Simulation summary

Calculations on Ga2Al2PSb3 (space group P-4m2) with PBEsol yield a lattice constant a of 4.224 Å and a lattice constant c of 11.96 Å. With LDA, we obtain for CdHgSSe (space group P3m1) a formation energy of -0.40 eV per atom. With r²SCAN, we obtain for orthorhombic Ti2TaPd3Si3 (space group Amm2) a density of states within about 0.4 eV of the Fermi level of 0.516 states/eV per atom. Calculations on an ultrathin sheet of trigonal TiS2 (titanium disulfide) (space group P-3m1) (5-layer) with rVV10 yield a work function of 5.93 eV. With PBE, we obtain for the (010) cotunnite-type calcium hydride surface (space group Pnma) (t_film = 5.3 Å) an ionization energy of 4.35 eV. Calculations on a neutral molybdenum vacancy (V_Mo) in hexagonal WMo2C3 (space group P-6m2) (24-atom host supercell, chemical potentials taken from the elemental phases) with LDA (remark: doubtful: it includes the strain energy of another functional's geometry) yield a formation energy of 6.59 eV. Calculations on the (010) surface of Ga3As2Sb (space group Cc) (3.6 Å film) with HSE06@PBE yield an electron affinity of 3.33 eV. With PBEsol, we obtain for the (110) face of thortveitite (scandium disilicate) (t_film = 10.2 Å) an ionization energy of 7.23 eV. Calculations on the (111) Cu3Au-type MnNi3 surface (t_film = 6.2 Å) with PBE yield a mean distance to the nearest neighbour of 2.493 Å, a distance between the film's outermost nuclei of 4.225 Å and a shortest distance between two atoms of 2.486 Å. Calculations on monoclinic ordered Mg0.5Cd0.5Cl2 (space group C2/m) with MACE-MPA-0+D3(BJ) (machine-learned potential) yield a volume of 23.2 Å³ per atom. Calculations on the (010) orthorhombic Al3P2As surface (space group Imm2) (t_film = 17.6 Å) with PBEsol yield a mean distance to the nearest neighbour of 2.368 Å, a distance between the film's outermost nuclei of 16.05 Å and a shortest distance between two atoms of 2.329 Å. With MACE-MPA-0 (machine-learned potential), we obtain for the (100) orthorhombic ordered Cd0.8Zn0.2Te surface (space group Imm2) (t_film = 4.6 Å) a surface energy of 0.14 J/m². Calculations on a boron-on-silicon substitution (B_Si) (site 2 of 2) in orthorhombic ordered Ge0.25Si0.75O2 (space group Cmmm) (1 of 6 replaced) with PBE yield a lattice constant a of 6.149 Å, a lattice constant b of 6.213 Å, a lattice constant c of 5.430 Å, a mean distance from the doped site to its 6 nearest neighbours of 1.957 Å and a change in volume per atom of 2.315 %. With r²SCAN, we obtain for an ultrathin sheet of AlIn4GaTe3Se3 an energy of mixing from In5GaTe3Se3 and Al5GaTe3Se3 as such sheets of -0.272 meV/atom. Calculations on cubic ordered Hf0.25Ti0.75N (space group Pm-3m) with WC (remark: doubtful: it includes the strain energy of another functional's geometry) yield an energy of mixing from TiN and HfN in the Fm-3m structure of 36.15 meV/atom. Calculations on Zr substituting for W (site 2 of 3) in W3MoB8 (space group P3m1) (16.7% Zr) with PBEsol yield a lattice constant a of 3.013 Å, a lattice constant c of 14.12 Å, a mean distance from the doped site to its 10 nearest neighbours of 2.500 Å and a change in volume per atom of 2.186 %. With PET-OMAD-S (machine-learned potential), we obtain for orthorhombic W2MoGe2Si4 (space group Fmm2) (remark: without LO-TO splitting) a highest zone-center phonon of 389 cm⁻¹. Calculations on a neutral Si vacancy (next to 4 Co) in V3Co2NiSi3 (space group P3m1) (36-atom cell) with PBE yield a mean outward shift of the defect site's first shell of neighbours of -0.185 Å and a largest shift of a host atom of 0.668 Å. With PW91, we obtain for a nitrogen-on-oxygen substitution (N_O) in monoclinic H4FeO2Cl2 (space group C2/m) (25% N substitution) a computed widest gap near the Fermi level of 0.235 eV and a computed gap between filled and empty levels of 0.174 eV. Calculations on monoclinic CuCrBr4 (space group P2/m) with r²SCAN+rVV10 yield a density of states within about 0.2 eV of the Fermi level of 0.534 states/eV per atom, a spin polarisation near the Fermi level of 98.91 % and a largest spin moment on one atom of 3.008 μB. With LDA, we obtain for Zn substituting for Al in V2AlC MAX phase (space group P63/mmc) (12.5% Zn) a density of states within about 0.4 eV of the Fermi level of 0.527 states/eV per atom. Calculations on trigonal Ga6As5N (space group P31m) with MACE-MPA-0+D3(BJ) (machine-learned potential) yield a volume of 20.5 Å³ per atom. Calculations on an ultrathin sheet of CdI2-type hafnium disulfide (5-layer) with PBE+D3(BJ) yield an electron affinity of 5.25 eV. With PBEsol, we obtain for a neutral selenium-on-manganese antisite defect (Se_Mn) in rhombohedral ordered MnS0.5Se0.5 (space group R-3m) (supercell size: 28 atoms) (remark: doubtful: the moment doesn't fit the electron count, so bands are partly filled on this k-mesh) a net spin moment of the cell of 1.165 μB and a largest spin moment on one atom of 3.845 μB.